PdSnTe2 (space group No. 166) was studied in DFT (PBEsol), where its mass per unit volume equals 8.055 g/cm3, its mean NN distance equals 2.848 Å, its lattice parameter a equals 4.130 Å, its c lattice constant equals 20.11 Å and its mean distance between the tellurium site and the 6 closest atoms equals 2.922 Å. Ir5Ru3 (space group No. 123) was studied in r2SCAN meta-GGA, where its mass per unit volume equals 18.84 g/cm3, its mean NN distance equals 2.680 Å, its lattice parameter a equals 2.699 Å, its c lattice constant equals 15.31 Å and its mean distance between the ruthenium site and the 12 closest atoms equals 2.691 Å. double perovskite Ba2MgTeO6 was studied in DFT (PBEsol), where its mass per unit volume equals 6.524 g/cm3 and its lattice parameter a equals 8.103 Å. Within r2SCAN meta-GGA, MgBe2Sb2 (space group No. 164) is found to have a mass per unit volume of 4.674 g/cm3, a mean NN distance of 2.603 Å, a lattice parameter a of 4.099 Å, a c lattice constant of 6.981 Å and a mean distance between the antimony site and the 4 closest atoms of 2.515 Å. Within r2SCAN meta-GGA, TaAlSeCl4 (space group No. 5) is found to have a mass per unit volume of 3.386 g/cm3, a mean NN distance of 2.386 Å, a lattice parameter a of 11.50 Å, a b-axis length of 5.811 Å, a c lattice constant of 6.766 Å and a lattice parameter β (conventional cell) of 111.6 °. Within HSE06 hybrid DFT, Zn8Sn3GeO16 (space group No. 8) is found to have a mass per unit volume of 6.261 g/cm3, a mean NN distance of 1.960 Å, a lattice parameter a of 15.01 Å, a b-axis length of 6.034 Å, a c lattice constant of 8.649 Å and a lattice parameter β (conventional cell) of 125.1 °. Ti4IrPt (space group No. 123) was studied in r2SCAN meta-GGA, where its mass per unit volume equals 10.31 g/cm3, its mean NN distance equals 2.704 Å, its lattice parameter a equals 3.095 Å, its c lattice constant equals 9.738 Å and its mean distance between the platinum site and the 8 closest atoms equals 2.715 Å. Within r2SCAN meta-GGA, InAlO3 (space group Pm-3m) is found to have a mass per unit volume of 6.397 g/cm3, a mean NN distance of 1.985 Å, a lattice parameter a of 3.666 Å and a mean distance between the indium site and the 12 closest atoms of 2.592 Å. CaCuSi2 (space group P63/mmc) was studied in r2SCAN meta-GGA, where its mass per unit volume equals 3.623 g/cm3, its mean NN distance equals 2.538 Å, its lattice parameter a equals 3.900 Å, its c lattice constant equals 11.12 Å and its mean distance between the copper site and the 6 closest atoms equals 2.375 Å. Hf3ZrO (space group No. 221) was studied in r2SCAN meta-GGA, where its mass per unit volume equals 11.74 g/cm3, its mean NN distance equals 2.435 Å, its lattice parameter a equals 4.497 Å and its mean distance between the oxygen site and the 6 closest atoms equals 2.248 Å. Within r2SCAN meta-GGA, PtAl7 (space group No. 69) is found to have a mass per unit volume of 5.194 g/cm3, a mean NN distance of 2.757 Å, a lattice parameter a of 5.696 Å, a b-axis length of 7.770 Å, a c lattice constant of 11.09 Å and a mean distance between the platinum site and the 12 closest atoms of 2.784 Å. Within r2SCAN meta-GGA, HfTiMo2Si4 (space group Pm) is found to have a mass per unit volume of 7.372 g/cm3, a mean NN distance of 2.536 Å, a lattice parameter a of 4.927 Å, a b-axis length of 4.013 Å, a c lattice constant of 6.051 Å and a lattice parameter β (conventional cell) of 92.45 °. VTa5Pt2 (space group No. 115) was studied in r2SCAN meta-GGA, where its mass per unit volume equals 16.70 g/cm3, its mean NN distance equals 2.625 Å, its lattice parameter a equals 5.135 Å, its c lattice constant equals 5.076 Å and its mean distance between the vanadium site and the 14 closest atoms equals 2.970 Å. Within DFT (PBEsol), SrIrRhSe6 (space group No. 149) is found to have a mass per unit volume of 6.874 g/cm3, a mean NN distance of 2.544 Å, a lattice parameter a of 6.861 Å, a c lattice constant of 5.075 Å and a mean distance between the selenium site and the 2 closest atoms of 2.490 Å. Within DFT (PBEsol), Sc2InN3 (space group No. 10) is found to have a mass per unit volume of 5.848 g/cm3, a mean NN distance of 2.248 Å, a lattice parameter a of 5.565 Å, a b-axis length of 3.209 Å, a c lattice constant of 7.847 Å and a lattice parameter β (conventional cell) of 90.54 °. KLiWO4 (space group No. 82) was studied in HSE06 hybrid DFT, where its mass per unit volume equals 3.911 g/cm3, its mean NN distance equals 1.949 Å, its lattice parameter a equals 5.652 Å, its c lattice constant equals 7.812 Å and its mean distance between the potassium site and the 12 closest atoms equals 3.166 Å. GeTe (space group No. 194) was studied in r2SCAN meta-GGA, where its mass per unit volume equals 6.107 g/cm3, its mean NN distance equals 3.011 Å, its lattice parameter a equals 4.158 Å, its c lattice constant equals 7.272 Å and its mean distance between the germanium site and the 6 closest atoms equals 3.011 Å. Experiment gives GeTe (R3m) a density of 6.14 g/cm³. Within r2SCAN meta-GGA, Na2PbS2 (space group P-3m1) is found to have a mass per unit volume of 4.326 g/cm3, a mean NN distance of 2.789 Å, a lattice parameter a of 4.443 Å, a c lattice constant of 7.124 Å and a mean distance between the lead site and the 6 closest atoms of 3.064 Å. Within r2SCAN meta-GGA, ZrLiAg (space group No. 129) is found to have a mass per unit volume of 6.041 g/cm3, a mean NN distance of 2.771 Å, a lattice parameter a of 3.220 Å, a c lattice constant of 10.92 Å and a mean distance between the lithium site and the 14 closest atoms of 3.112 Å. Within r2SCAN meta-GGA, In2Ga3P3Te3 (space group No. 25) is found to have a mass per unit volume of 5.128 g/cm3, a mean NN distance of 2.494 Å, a lattice parameter a of 4.062 Å, a b-axis length of 12.75 Å, a c lattice constant of 5.719 Å and a d_avg (Te site to first-shell neighbours) of 2.745 Å. Sr2SI2 (space group No. 166) was studied in HSE06+D3, where its mass per unit volume equals 4.078 g/cm3, its mean NN distance equals 3.140 Å, its lattice parameter a equals 4.477 Å, its c lattice constant equals 32.46 Å and its mean distance between the iodine site and the 3 closest atoms equals 3.232 Å. Within rVV10, TlIn3H4S4 (space group No. 1) is found to have a mass per unit volume of 4.122 g/cm3, a mean NN distance of 1.957 Å, a lattice parameter a of 3.971 Å, a b-axis length of 6.878 Å, a c lattice constant of 10.72 Å and an In–neighbour distance averaged over the 4 closest atoms of 2.634 Å. Within r2SCAN meta-GGA, Al5NPAs3 (space group No. 8) is found to have a mass per unit volume of 3.489 g/cm3, a mean NN distance of 2.217 Å, a lattice parameter a of 12.61 Å, a b-axis length of 3.809 Å, a c lattice constant of 9.314 Å and a lattice parameter β (conventional cell) of 120.6 °. Within r2SCAN meta-GGA, Ba4SbBr5 (space group No. 71) is found to have a mass per unit volume of 4.180 g/cm3, a mean NN distance of 3.298 Å, a lattice parameter a of 5.052 Å, a b-axis length of 9.036 Å, a c lattice constant of 18.63 Å and a Ba–neighbour distance averaged over the 6 closest atoms of 3.365 Å.